Simulation summary

At the HSE level, a two-dimensional (2D) nanosheet of O4 Ti1 V1 (in-plane uniaxial ε = +1.5%, ⊥ shortest lattice translation) shows a net magnetization of 0.17 μB per atom.
At the GGA-PBE level, perovskite-type Mn4C (remark: doubtful) shows a net magnetization of 0.00 μB per atom.
As measured, SrRuO3 (Pnma) has a saturation moment per atom of 0.32 μB. According to GGA-PBE, cubic SrRuO3 (Pm-3m) (remark: doubtful) has a net magnetization of 0.44 μB per atom.
According to r²SCAN+rVV10, Fe1 Li1 S2 (C2/m) has a net magnetization of 0.00 μB per atom.
According to AM05, Ag1 Ge1 Mn1 Pt1 (F-43m) (using the MnCoAgGe cell parameters) has a net magnetization of 0.97 μB per atom.
At the LDA level, Hf1 S4 V1 (P-3m1) shows a net magnetization of 0.16 μB per atom.
According to GGA-PBEsol, B4 Co1 Fe2 Pd1 (Pm) has a net magnetization of 0.14 μB per atom.
According to RPBE, K2OsBr6 (Fm-3m) (+2% uniaxial strain along [001], other dimensions held) has a net magnetization of 0.22 μB per atom.
According to TPSS, Mn1 Te2 Zn1 (Pmmm) has a net magnetization of 0.00 μB per atom.
According to GGA-PBE, Mn4 Si6 Zr3 (I4/mmm) has a net magnetization of 0.59 μB per atom.
At the LAK level, Rb2KVF6 (Fm-3m) (-3.6% uniaxial strain along [111]) shows a net magnetization of 0.20 μB per atom.
At the GGA-PBE level, Mg3 Mn1 Te4 (P-4m2) ((001)-plane biaxial strain: +0.75%) shows a net magnetization of 0.00 μB per atom.
According to GGA-PBEsol, Fe7Pd (Cmmm) (-1% uniaxial strain along [100]) has a net magnetization of 2.16 μB per atom.
At the GGA-PBE level, 4H-SrMnO3 (P63/mmc) (+2.4% uniaxial strain along [1-100]) (remark: not the ground state) shows a net magnetization of 0.60 μB per atom.
At the r²SCAN level, Ni1 O6 Sr2 Te1 (P4/mbm) shows a net magnetization of 0.12 μB per atom.
At the LDA level, Co3PdB2 (Fmm2) (+3% uniaxial strain along [001]) shows a net magnetization of 0.36 μB per atom.
At the GGA-PBE level, C1 In1 Sn1 V1 (P3m1) shows a net magnetization of 0.16 μB per atom.
At the vdW-DF-cx level, NbMnSi (P-62m) shows a net magnetization of 0.21 μB per atom.
According to PBE+U, Cu1 F8 Mn3 (P2/m) has a net magnetization of 0.33 μB per atom.
At the GGA-PBEsol level, Bi1 Cr4 Li1 O8 (I-4m2) (uniaxial strain ε = +2.4% along [100]) shows a net magnetization of 0.00 μB per atom.
At the GGA-PBE level, cubic SrVO3 (Pm-3m) (P = 12 GPa) (remark: doubtful) shows a net magnetization of 0.07 μB per atom.
At the r²SCAN level, Co1 Cu1 Fe3 Pd1 (Amm2) shows a net magnetization of 1.77 μB per atom.
As measured, FeCr2S4 (Fd-3m) has a saturation moment per atom of 0.214 μB (spinel). At the GGA-PBE level, spinel FeCr2S4 (remark: not the ground state) shows a net magnetization of 1.40 μB per atom.
According to AM05, Co1 Mn1 Te2 (Pmma) ((001)-plane biaxial strain: -1%) has a net magnetization of 0.60 μB per atom.